First-principles data

Crystal & Space group & System & Method & Remark & Result \\
\hline
cubic antiperovskite Na3OCl & - & sulfur replacing chlorine (S_Cl), 1/8 substitution & PBE+D3 & - & net spin magnetic moment per cell 1 Bohr magnetons; largest single-site spin moment (m_max) 0.203 Bohr magnetons \\
cubic Sr2GaVO6 & Fm-3m & chlorine replacing oxygen (Cl_O), 1/24 substitution & PBE & - & ⟨d⟩ from the doped site to its 2 NNs 2.643 Å; relative change in mean atomic volume 12.71 % \\
trigonal ScIn3Al2N6 & P3m1 & sulfur replacing nitrogen (S_N) (next to 3 Al and 1 In), 1/24 substitution & HSE06 & - & computed max. energy gap near EF 1.635 eV; computed energy of the lowest unoccupied state relative to the highest occupied state 0.000 eV \\
(10-10) trigonal VMoN2 surface & P-3m1 & slab thickness = 7.2 Å & r2SCAN & - & N(E) within ~0.2 eV of EF 0.628 states/eV per atom \\
tetragonal Co2Cu2Al & I4/mmm & - & PBEsol & - & net spin moment 0.29 μB per atom \\
cubic YTh3 & Pm-3m & - & r2SCAN & - & a-axis length 5.061 Å \\
(100) tetragonal RhCuAl4 surface & I422 & slab thickness = 6.0 Å & PBEsol & - & E_vac − EF 4.36 eV \\
trigonal MgAl2TiO6 & P-3m1 & neutral vacancy on the magnesium sublattice (V_Mg), 40 atoms per supercell & r2SCAN & doubtful: the moment doesn't fit the electron count, so bands are partly filled on this k-mesh & net spin magnetic moment per cell 2.154 Bohr magnetons; largest single-site spin moment (m_max) 0.312 Bohr magnetons \\
monoclinic PbSnS2 & P21/m & nanosheet, 3 layers thick & LDA & doubtful & electron affinity 4.08 eV \\
ordered Sn0.5Ge0.5O2 & - & slab cut parallel to the (001) plane, film thickness ca. 8 Å, Miller indices {101} in the underlying tetragonal lattice, Se substitution at the outermost O positions & HSE06 & - & computed VBM–CBM gap 0.76 eV \\
CoAl & - & slab cut parallel to the (110) plane, ≈8 Å thick, Al → Ge substitution at the outermost Al sites & RPBE & - & E_vac − EF 4.69 eV \\
monoclinic ordered GaAs0.8Sb0.2 & Cm & neutral fluorine interstitial (F_i), 30-atom supercell, referenced to the pure elements & r2SCAN & doubtful: it includes the strain energy of another functional's geometry & formation enthalpy -2.14 eV \\